Computed values

When tetragonal Y2CoNi3Si4 in P-4m2, #115 (biaxially strained by +1% in the (100) plane) is calculated with r²SCAN, the magnetic moment per atom is 0.08 μ_B/atom. We ran HSE06 on rhombohedral Ag3In2Sn3 in R-3m, #166 (remark: doubtful: it relaxed to a cell whose proportions differ from the given one's by over 8%) and found that its computed band gap is 0.00 eV. We ran SevenNet-l3i5 (machine-learned potential) on tetragonal ordered Cs1.5Rb0.5O in P-4m2, #115 (remark: without LO-TO splitting) and found that its highest phonon wavenumber at q = 0 (without LO–TO splitting) is 223 1/cm. When Ca2MnS3 in P-3m1 is calculated with PBEsol (remark: not the ground state), the volume is 20.3 Å³ per atom. When monoclinic TlInCl6 in C2, #5 is calculated with PBEsol+D3(BJ) (remark: doubtful), the orientationally averaged effective hole mass (harmonic average) is 2.968 m0. When tetragonal MgZrCu in P4/nmm, #129 is calculated with rev-vdW-DF2, the volume is 18.9 Å³ per atom. We ran r²SCAN on rhombohedral Pb2CaB6O12 in R-3, #148 (remark: doubtful) and found that its effective mass of electrons is 1.89 m0. When VRu3 in I4/mmm (on the lattice of VNi3) is calculated with r²SCAN, the density of electronic states g(E) within roughly 0.2 eV on either side of the Fermi level is 0.741 states/eV per atom and the ⟨v_F⟩ is 6.126 10⁵ m/s. When tetragonal CdPb4Te5 in I4/mmm, #139 is calculated with HSEsol, the computed minimum vertical band gap is 1.277 eV and the orientationally averaged effective hole mass (harmonic average) is 0.157 m0. We ran revTPSS on tetragonal MgScAl6 in P4/mmm, #123 (+1% equibiaxial strain in (001), other strain components zero) and found that its density of electronic states g(E) within roughly 0.2 eV on either side of the Fermi level is 0.423 states/eV per atom, its energy relative to the unstrained structure is 1.910 meV/atom and its average in-plane stress (tensile positive) is 1.909 GPa. We ran PBEsol on cubic LiYCu4 in F-43m, #216 and found that its computed band gap is 0.00 eV. We ran evGW0@PBEsol on Zn3InAlSe6 in R3 and found that its computed band gap is 2.45 eV. When 1T-TiSe2 (under a pressure of 4 GPa, starting symmetry P-3c1) is calculated with r²SCAN+D3(BJ) (remark: doubtful), the density of electronic states g(E) within roughly 0.4 eV on either side of the Fermi level is 0.274 states/eV per atom. When fcc Ar in Fm-3m (at 3 GPa) is calculated with HSE06+D3, the computed minimum vertical band gap is 10.75 eV. In the lab, Ar (fcc, Fm-3m) at ambient pressure shows a band gap of 14.15 eV. We ran DD-r²SCANH on monoclinic C14H4Se12 in P21, #4 (keeping the C14H4S12 lattice) and found that its computed band gap is 1.97 eV. When rhombohedral KNbO3 in R3m (-4.5% biaxial strain in the (11-20) plane) is calculated with LDA, the energy relative to the unstrained structure is 61.33 meV/atom and the average in-plane stress (tensile positive) is -18.37 GPa. We ran HSE06 on tetragonal Ti4O5 in I4/m, #87 (biaxially strained by -1% in the (100) plane) and found that its density of electronic states g(E) within roughly 0.2 eV on either side of the Fermi level is 0.322 states/eV per atom, its energy relative to the unstrained structure is -4.766 meV/atom and its average in-plane stress (tensile positive) is 0.709 GPa. When tetragonal KIF in I4/mmm, #139 is calculated with PBEsol, the volume is 27.0 Å³ per atom. When Fe2CoNiGe8 in Immm (-0.8% biaxial strain in the (010) plane) is calculated with AM05, the magnetic moment per atom is 0.09 μ_B/atom. We ran r²SCAN on trigonal NbWCo10 in P312, #149 and found that its volume is 11.6 Å³ per atom. When L12 FePt3 in Pm-3m is calculated with PBEsol+SOC (remark: not the ground state), the density of electronic states g(E) within roughly 0.2 eV on either side of the Fermi level is 1.149 states/eV per atom, the max. atomic spin moment m_s is 3.168 Bohr magnetons and the largest absolute orbital contribution to an atom's magnetic moment is 0.078 Bohr magnetons. Experimentally, FePt3 (Pm-3m) has an ordered moment of 3.3 μB (Cu3Au type, for Fe, atomically ordered, neutron diffraction). We ran PBEsol on trigonal Ni2CuIn2 in P3m1, #156 and found that its density of electronic states g(E) within roughly 0.2 eV on either side of the Fermi level is 0.567 states/eV per atom. When trigonal CsKNaAs in P-3m1, #164 is calculated with LDA, the ΔE_f is -0.52 eV per atom. We ran SevenNet-0 (machine-learned potential) on triclinic Cu2ZnSnO4 in P-1, #2 (ordered P-1 structure) and found that its ΔE_f is -1.14 eV per atom.